Compound	Space group	System	Theory	Remark	Mean Fermi velocity [10⁵ m/s]
TiGe	P63/mmc	-	PBEsol	doubtful	2.711
BaSi	Cmcm	-	PBEsol	doubtful	3.285
BaGe	Cmcm	+2% uniaxial strain along [001]	PBEsol	doubtful	3.251
SrPd	Cmcm	-	PBE	-	3.537